DFT results

TiSiO4 (Cmmm), (100) surface, 15.6 Å film by rigid-ion Morse (force field) -> surface energy per unit area 1.96 J m⁻²
TaNbC (P3m1), (11-20) surface, 6.3 Å film by DFT (PBE) -> surface energy per unit area 3.32 J m⁻²
orthorhombic LaNiZnSi (Cmmm), (100) slab, d_slab = 6.2 Å by MACE-MPA-0 (machine-learned potential) -> surface energy per unit area 1.15 J m⁻²
orthorhombic ordered Hf0.6Zr0.4N (Immm), (010) slab, d_slab = 4.5 Å by DFT-LDA (remark: doubtful: it includes the strain energy of another functional's geometry) -> surface energy per unit area 2.03 J m⁻²
tetragonal GeO2 (P43212), (100) slab, d_slab = 7.5 Å by PET-OMat-S (machine-learned potential) -> surface energy per unit area 0.43 J m⁻²
monoclinic IrCoGeSi (P21), (100) slab, d_slab = 9.2 Å by r2SCAN+rVV10 (remark: doubtful: it includes the strain energy of another functional's geometry) -> surface energy per unit area 1.96 J m⁻²
monoclinic NbVO5 (Cm), (010) slab, d_slab = 7.4 Å by DFT (PBEsol) -> surface energy per unit area 0.49 J m⁻²
orthorhombic ordered Si1.5Ge0.5C (C2221), (110) slab, d_slab = 4.5 Å by DFT (PBE) (remark: doubtful: it includes the strain energy of another functional's geometry) -> surface energy per unit area 1.18 J m⁻²
tetragonal ordered Hf0.5Zr0.5O2 (I41/a), (110) slab, d_slab = 7.1 Å by DFT (PBEsol) -> surface energy per unit area 1.14 J m⁻²
orthorhombic CoFe (Cmmm), (010) slab, d_slab = 16.1 Å by MACE-MPA-0 (machine-learned potential) -> surface energy per unit area 2.35 J m⁻²
anatase TiO2 (I41/amd), (110) slab, d_slab = 6.7 Å by DFT (PBE) -> surface energy per unit area 1.19 J m⁻²; vs experiment: TiO2 (anatase, I41/amd): mean surface energy 0.7 J/m²
MgHg2Te3 (I-4m2), (100) surface, 9.2 Å film by WC (remark: doubtful: it includes the strain energy of another functional's geometry) -> surface energy per unit area 0.27 J m⁻²